Computed values

Crystal; Symmetry; Method; Result
tetragonal MgHg4Te5; I-4m2; r²SCAN+rVV10; energy separation between the two highest valence bands 0.00 eV
monoclinic Li2UNb3N6; C2/m; DFT-r2SCAN; heat of formation -1.34 eV/atom
orthorhombic RbP7; Pbcm; r²SCAN+rVV10 shifted to the HSE06 gap; "calculated absorption onset energy minus bandgap 0.67 eV; direct optical absorption onset E_onset at 10 μm⁻¹ 3.13 eV; direct contribution to the absorption coefficient at 589 nm 0.034 per μm; ideal PCE at 0.5 μm absorber thickness (direct transitions only) 9.1 %"
Ni12GaB5; Immm; DFT-r2SCAN; V/N 9.2 Å³/atom